First-principles data

When tetragonal dihafnium nitride (space group I4₁/amd, no. 141) is calculated with DFT (r2SCAN), the atomic volume is 15.4 Å³/atom.

When Mn3Si2Te6 (space group P-31c) (at 6 GPa) is calculated with hybrid DFT (HSE06) (remark: not the ground state), the calculated electronic band gap is 0.00 eV.

We ran SOGGA on TiAl3-type Pd₃In and found that its atomic volume is 15.5 Å³/atom.

We ran rVV10 on trigonal S1 Se9 Zr5 (space group P3m1, no. 156) and found that its calculated electronic band gap is 0.29 eV.

When Ti7W5 (space group Cmmm) is calculated with EAM (force field), the softest optical mode frequency at q = 0 (negative if unstable) is 83.82 1/cm.

We ran DFT-PBEsol on tetragonal Al1 Pu3 (space group P4mm, no. 99) (+2.4% (001) biaxial strain) and found that its total magnetic moment per atom is 0.00 Bohr magnetons per atom.

When rhombohedral Co2 Ni3 Pt2 (space group R3m, no. 160) is calculated with MACE-MPA-0 (machine-learned potential), the atomic volume is 12.7 Å³/atom.

When Ca4Al2Ge2AsP (space group Pm) is calculated with hybrid DFT (HSE06), the calculated min. direct gap is 0.459 eV and the optical transition energy (median) is 3.577 eV.

When monoclinic B4 Co1 Fe1 Ni2 (space group Pm, no. 6) is calculated with DFT (r2SCAN), the DOS near E_F (about ±0.2 eV) is 0.399 states/eV per atom.

We ran DFT-PBEsol on monoclinic Ag2 Ni6 Pb11 Sn1 (space group Pm, no. 6) and found that its heat of formation is 0.08 eV per atom.

When rhombohedral Ta4 Te10 W1 (space group R3m, no. 160) is calculated with PET-OMAD-S (machine-learned potential) (remark: doubtful: it includes the strain energy of another functional's geometry), the heat of formation is -0.29 eV per atom.

We ran DFT-PBEsol on tetragonal Ag1 In1 Si1 Te4 Zn1 (space group I-4, no. 82) and found that its calculated electronic band gap is 0.00 eV.